Nb3Mo3PbGe (R3)
functional: HSE
remark: without LO-TO splitting
highest phonon wavenumber at q = 0 (without LO–TO splitting): 242 1/cm

cubic Li7Zn (Fm-3m)
functional: SevenNet-0 (machine-learned potential)
remark: without LO-TO splitting
highest phonon wavenumber at q = 0 (without LO–TO splitting): 291 1/cm

triclinic C40H60N2O6 (P-1), under 2 GPa
functional: PET-OMAD-S+D3(BJ) (machine-learned potential)
remark: without LO-TO splitting
highest phonon wavenumber at q = 0 (without LO–TO splitting): 3148 1/cm

HfZr2S6 (P-3m1)
functional: MACE-MPA-0 (machine-learned potential)
remark: without LO-TO splitting
highest phonon wavenumber at q = 0 (without LO–TO splitting): 328 1/cm

trigonal ZnMn8Ta3 (P3m1)
functional: MACE-MPA-0 (machine-learned potential)
remark: without LO-TO splitting
highest phonon wavenumber at q = 0 (without LO–TO splitting): 262 1/cm

tetragonal CuPd2Ta (I4/mmm)
functional: GGA-PBEsol
remark: without LO-TO splitting
highest phonon wavenumber at q = 0 (without LO–TO splitting): 226 1/cm

rhombohedral RuIr3Se8 (R-3)
functional: SevenNet-0 (machine-learned potential)
remark: without LO-TO splitting
highest phonon wavenumber at q = 0 (without LO–TO splitting): 193 1/cm

tetragonal Co2FeSi (P4/mmm)
functional: GGA-PBEsol
remark: without LO-TO splitting
highest phonon wavenumber at q = 0 (without LO–TO splitting): 346 1/cm

LuYTl6 (P4/mmm)
functional: PET-OMAD-S (machine-learned potential)
remark: without LO-TO splitting
highest phonon wavenumber at q = 0 (without LO–TO splitting): 118 1/cm

monoclinic Cd2CaS3 (C2/m)
functional: HSE
remark: without LO-TO splitting
highest phonon wavenumber at q = 0 (without LO–TO splitting): 280 1/cm

trigonal ZnInCsF6 (P312)
functional: GGA-PBEsol
remark: without LO-TO splitting
highest phonon wavenumber at q = 0 (without LO–TO splitting): 469 1/cm

monoclinic TiLi2Na2S2O2 (C2/m)
functional: MACE-MPA-0 (machine-learned potential)
remark: without LO-TO splitting
highest phonon wavenumber at q = 0 (without LO–TO splitting): 537 1/cm

RbInS2 (R-3m)
functional: PET-OMat-S (machine-learned potential)
remark: without LO-TO splitting
highest phonon wavenumber at q = 0 (without LO–TO splitting): 266 1/cm

monoclinic InHgCuTe3 (Cm)
functional: GGA-PBEsol
remark: without LO-TO splitting
highest phonon wavenumber at q = 0 (without LO–TO splitting): 183 1/cm

orthorhombic C2N2Se (Cmce)
functional: MACE-MPA-0+D3(BJ) (machine-learned potential)
remark: doubtful: it relaxed to a cell whose proportions differ from the given one's by over 8%; without LO-TO splitting
highest phonon wavenumber at q = 0 (without LO–TO splitting): 2213 1/cm

tetragonal AgHfSi2 (P4/nmm)
functional: SevenNet-l3i5 (machine-learned potential)
remark: without LO-TO splitting
highest phonon wavenumber at q = 0 (without LO–TO splitting): 309 1/cm